{"formula": "ordered Sr₀.₅Ca₂.₅IrO₆", "sg": "P1, triclinic", "xc": "DFT (r2SCAN)", "density [g/cm³]": 5.019, "mean distance to the nearest neighbour [Å]": 2.062, "lattice constant a [Å]": 6.584, "lattice constant b [Å]": 6.592, "lattice constant c [Å]": 6.601, "mean distance from Ca to its 6 nearest neighbours [Å]": 2.361}
{"formula": "ordered La₂Si₀.₅Ge₀.₅Br₂", "sg": "P2/m, monoclinic", "xc": "rev-vdW-DF2", "density [g/cm³]": 4.898, "mean distance to the nearest neighbour [Å]": 3.065, "lattice constant a [Å]": 7.583, "lattice constant b [Å]": 4.389, "lattice constant c [Å]": 10.26, "β of the conventional cell [°]": 104.2}
{"formula": "CaMgLa4Se2S4", "sg": "Pm", "xc": "DFT (r2SCAN)", "density [g/cm³]": 5.032, "mean distance to the nearest neighbour [Å]": 2.834, "lattice constant a [Å]": 7.165, "lattice constant b [Å]": 4.082, "lattice constant c [Å]": 10.22, "β of the conventional cell [°]": 90.13}
{"formula": "Hf₂TiSnS₆Se₂", "sg": "Cm, monoclinic", "xc": "r2SCAN+D3(BJ)", "density [g/cm³]": 5.369, "mean distance to the nearest neighbour [Å]": 2.504, "lattice constant a [Å]": 11.89, "lattice constant b [Å]": 7.272, "lattice constant c [Å]": 8.625, "β of the conventional cell [°]": 133.5}
{"formula": "Y₅ScAs₃Te₃", "sg": "Cm, monoclinic", "xc": "DFT (r2SCAN)", "density [g/cm³]": 5.760, "mean distance to the nearest neighbour [Å]": 2.880, "lattice constant a [Å]": 7.217, "lattice constant b [Å]": 12.50, "lattice constant c [Å]": 7.415, "β of the conventional cell [°]": 109.0}
{"formula": "Al₃Ga₃NP₃As₂", "sg": "Pm, monoclinic", "xc": "DFT (r2SCAN)", "density [g/cm³]": 3.930, "mean distance to the nearest neighbour [Å]": 2.241, "lattice constant a [Å]": 6.577, "lattice constant b [Å]": 3.779, "lattice constant c [Å]": 9.297, "β of the conventional cell [°]": 90.32}
{"formula": "HfTi₅CuTe₂", "sg": "Amm2, orthorhombic", "xc": "DFT (r2SCAN)", "density [g/cm³]": 7.465, "mean distance to the nearest neighbour [Å]": 2.665, "lattice constant a [Å]": 3.629, "lattice constant b [Å]": 12.47, "lattice constant c [Å]": 7.240, "mean distance from Hf to its 11 nearest neighbours [Å]": 2.951}
{"formula": "Nb6Mo2CoNi3Cu4", "sg": "Fmm2", "xc": "DFT (r2SCAN)", "density [g/cm³]": 8.905, "mean distance to the nearest neighbour [Å]": 2.579, "lattice constant a [Å]": 9.028, "lattice constant b [Å]": 9.064, "lattice constant c [Å]": 11.29, "mean distance from Co to its 14 nearest neighbours [Å]": 2.808}
{"formula": "La₃YNi₄O₁₀", "sg": "Pm, monoclinic", "xc": "hybrid DFT (HSE06)", "density [g/cm³]": 6.554, "mean distance to the nearest neighbour [Å]": 2.023, "lattice constant a [Å]": 6.487, "lattice constant b [Å]": 5.349, "lattice constant c [Å]": 6.575, "β of the conventional cell [°]": 91.27}
{"formula": "RhPtAl₂", "sg": "P4/mmm, tetragonal", "xc": "DFT (r2SCAN)", "density [g/cm³]": 10.59, "mean distance to the nearest neighbour [Å]": 2.632, "mean distance from Rh to its 8 nearest neighbours [Å]": 2.632, "mean distance from Pt to its 8 nearest neighbours [Å]": 2.632}
{"formula": "Ta2NbMo13", "sg": "P4/mmm", "xc": "DFT (r2SCAN)", "density [g/cm³]": 11.05, "mean distance to the nearest neighbour [Å]": 2.741, "lattice constant a [Å]": 6.347, "lattice constant c [Å]": 6.349, "mean distance from Nb to its 8 nearest neighbours [Å]": 2.752, "mean distance from Ta to its 8 nearest neighbours [Å]": 2.755}
{"formula": "Ti2Nb3MoSi2", "sg": "C2", "xc": "DFT (r2SCAN)", "density [g/cm³]": 6.921, "mean distance to the nearest neighbour [Å]": 2.570, "lattice constant a [Å]": 7.084, "lattice constant b [Å]": 7.069, "lattice constant c [Å]": 5.046, "β of the conventional cell [°]": 90.12}